## InGaZnO4 (indium gallium zinc oxide) (#10), complex formed by a N dopant on an O site and a Si dopant on a Ga site, Ga and Zn ordered in rows, charge 0, on the O site with 2 Ga at 1.90 Å and 2 Zn at 1.99 to 2.34 Å, atom: O with 1 Si at 1.66 Å and 2 Zn at 2.03 to 2.05 Å, 1.7 Å from the defect
HSE06 ΔSCF on r2SCAN geometries results
remark: such values missed their lab check
oxygen 1s core-electron binding energy minus its value at the same site in the defect-free lattice: 0.46 eV
O 1s core-level shift with respect to the site-averaged pristine bulk value: 0.53 eV